thermal atomic layer deposition of Cu on Cu(111) using Cu(hfac)2 followed by Zn(C<sub>2</sub>H<sub>5</sub>)<sub>2</sub>, doses: 10 Pa for 2 s then 100 Pa for 10 s, with 5 s purges, hfac: hexafluoroacetylacetonate; a mean-field microkinetic model on rev-vdW-DF2 (worse than guessing on published processes) (remark: this model missed its lab check; the precursor already loosens a ligand as it lands; the model has no sink for the precursor's carbon, so any that stays limits growth; self-limited growth, with solid C favoured); net number of Cu atoms deposited per unit area per cycle at 200 °C 3.9 atoms/nm²; net number of Cu atoms deposited per unit area per cycle at 300 °C 2.6 atoms/nm²; net number of Cu atoms deposited per unit area per cycle at 400 °C 2.0 atoms/nm²